DFT results

monoclinic sodium octafluorotantalate (C2/c, No. 15), pressurized to 2 GPa | GW (G0W0@PBE) | calculated band gap: 9.3 eV
hexachlorobenzene (C$_{6}$Cl$_{6}$) | rVV10 | calculated band gap: 3.1 eV
trigonal Ni$_{2}$Pd$_{4}$Cu$_{3}$In$_{3}$ (P3m1, No. 156), pressurized to 6 GPa | AM05 | calculated band gap: 0.0 eV
epsilon-indium sulfide | LDA | calculated band gap: 0.2 eV; vs lab value: In2S3 (β, I41/amd): band gap 2.0 eV (direct)
PbAs (C2/m), -1.5% uniaxial strain along [001] | r2SCAN+rVV10 | calculated band gap: 0.0 eV
monoclinic silver carbonate | GW (G0W0@HSE06) | calculated band gap: 2.8 eV; vs lab value: band gap 2.5 eV (monoclinic)
rhombohedral Sr$_{8}$SnPbO$_{12}$ (R-3, No. 148), under uniaxial strain of -1% in the [11-20] direction | r2SCAN | calculated band gap: 2.8 eV
tetragonal GeTiO$_{3}$ (P4mm, No. 99), pressurized to 12 GPa | HSEsol | calculated band gap: 2.5 eV
monoclinic Sc$_{2}$GaAlN$_{4}$ (Cm, No. 8) | HSEsol | calculated band gap: 2.1 eV
B1 zinc oxide, under uniaxial strain of -1.5% in the [111] direction | HSEsol | calculated band gap: 2.7 eV; vs lab value: unstrained ZnO (P63mc): band gap 3.37 eV (300 K)
monoclinic lead aluminate (P2$_{1}$/m, No. 11) | r2SCAN | calculated band gap: 3.1 eV
tetragonal Ti$_{2}$Co$_{2}$Pd$_{2}$GaAl (P-4m2, No. 115) | AM05 | calculated band gap: 0.0 eV
TiCoGeSi (Pmn21) | PBEsol+DMFT | calculated band gap: 0.0 eV
tetragonal CdSiN$_{2}$ (I-42d, No. 122), +2.4% (001) biaxial strain | r2SCAN | calculated band gap: 2.1 eV
orthorhombic Co$_{3}$NiAl$_{6}$ (Amm2, No. 38) | HSE06 | calculated band gap: 0.0 eV
tetragonal indium bismuthide (P4/nmm, No. 129), -1.2% (100) biaxial strain | HSE06 | calculated band gap: 0.0 eV
trigonal HfZrSi$_{2}$C$_{4}$ (P3m1, No. 156), +4.5% (0001) biaxial strain | HSE06 | calculated band gap: 1.8 eV
rutile tin dioxide | GW (G0W0@HSE06) | calculated band gap: 3.5 eV; vs lab value: band gap 3.7 eV (rutile)
C4H12Si (Pnma), at 6 GPa | HSE06+D3 | calculated band gap: 8.0 eV
Ba2CdSn2O7 (I4/mmm), at 10 GPa | PBEsol | calculated band gap: 1.9 eV
tetragonal Y$_{2}$W (I4/mmm, No. 139), pressurized to 8 GPa | TM | calculated band gap: 0.0 eV
36H-silicon carbide, uniaxial [0001] strain of +4.5%, laterally clamped | GFN1-xTB (tight binding) | calculated band gap: 2.1 eV; vs lab value: unstrained SiC (phase not stated): band gap 2.3 eV (298 K, one of two polymorphs)
tetragonal Ir$_{3}$Si (I4/mcm, No. 140), +4.5% (001) biaxial strain | HSE06 | calculated band gap: 0.0 eV
orthorhombic H$_{4}$CrO$_{2}$I$_{2}$ (Pmna, No. 53), pressurized to 2.5 GPa | revM06 | calculated band gap: 4.8 eV
monoclinic PdSBr (C2/m, No. 12), +3% (001) biaxial strain | evGW@r2SCAN | calculated band gap: 1.9 eV
CaRuO4 (I41/amd) | PBEsol | calculated band gap: 0.5 eV
orthorhombic V$_{6}$WFe (Amm2, No. 38), -0.5% (001) biaxial strain | r2SCAN+rVV10 | calculated band gap: 0.0 eV
monoclinic FePt$_{2}$Pd$_{6}$ (C2/m, No. 12) | r2SCAN | calculated band gap: 0.0 eV
monoclinic Ag$_{4}$Au$_{5}$Zn (P2/m, No. 10), under uniaxial strain of +1% in the [100] direction | MGGAC | calculated band gap: 0.0 eV
1T-silicon ditelluride (P-3m1, No. 164), under uniaxial strain of +2.4% in the [1-100] direction | HSE06+D3(BJ) | calculated band gap: 0.0 eV
tetragonal CoTeO (P4/nmm, No. 129) | PBEsol | calculated band gap: 0.0 eV
tetragonal MoCo$_{2}$Cu (I4/mmm, No. 139) | HSE12s | calculated band gap: 0.0 eV